We ran DFT (r2SCAN) on Fr3NpF7 (Cm) and found that its V/N is 25.7 Å³ per atom.
When Ta6Nb3Au (P21/m) is calculated with DFT (r2SCAN), the V/N is 17.9 Å³ per atom.
We ran DFT (r2SCAN) on Yb₂Ni₂₁B₆ (Fm3̄m) and found that its V/N is 10.1 Å³ per atom.
We ran DFT (r2SCAN) on double perovskite Ba₂CdWO₆ and found that its V/N is 14.6 Å³ per atom.